Simulation summary

At the r²SCAN level, BiVO4 (Ama2) shows a net moment of 0.00 μB/atom.
At the r²SCAN level, Ba$_2$Ir$_2$S$_5$ (R$\bar{3}$m) shows a net moment of 0.00 μB/atom.
According to r2SCAN+U, Cr2O3 (P321) has a net moment of 0.00 μB/atom.
At the r²SCAN level, Li$_5$(B$_2$H$_7$)$_2$(BH$_4$)$_3$ (Cmmm) shows a net moment of 0.00 μB/atom.